Computed values

Crystal & Space group & System & Theory & Remark & ⁹¹Zr isotropic hyperfine coupling constant [MHz] \\
\hline
monoclinic ZrO2 & P21/c & Tc on the Zr site (TcZr), charge +1, spin 1, about C1 symmetry, nucleus: Zr with 7 O at 2.04 to 2.28 Å, 3.43 Å from the atom with the most spin & PBEsol on HSE06 geometries & hardly checked against measurements for such a metal; the isotropic part is numerically unsure by about 3 MHz; the isotropic part lacks core polarization & -6.77 \\